DFT results

Q: What does HSE12s give for C₂ZnN₂S₂ (P2₁/c, #14)?
A: The computed bandgap energy is 3.91 eV.

Task: estimate the DFT-LDA result for NiAlP (F-43m, #216).
Answer: computed bandgap energy 0.00 eV

Task: estimate the r²SCAN+SOC result for ZnPt2Si2 (C2/m) (on the lattice of MgPt2Si2).
Answer: computed bandgap energy 0.00 eV

Task: estimate the HSE06 hybrid DFT result for alpha-Ga2O3 (R-3c) (+4.5% uniaxial strain along [1-100], other dimensions held).
Answer: computed bandgap energy 4.04 eV
As measured, unstrained Ga2O3 (α, corundum, R-3c) has a band gap of 5.1 eV.

Q: What does DFT (PBEsol) give for Cu₂ZnPbSe₄ (I-4, #82)?
A: The computed bandgap energy is 0.00 eV.

Q: What does PBEsol+D3(BJ) give for CsAgCaH₄ (I4mm, #107)?
A: The computed bandgap energy is 1.07 eV.

Task: estimate the DFT (PBEsol) result for K₄Na₂PBi (P-6m2, #187) (remark: doubtful: the gap is so narrow that the bands may be crossed or inverted).
Answer: computed bandgap energy 0.03 eV

Q: What does optB86b-vdW give for SnPt₂S₂Se₄ (C2, #5)?
A: The computed bandgap energy is 0.75 eV.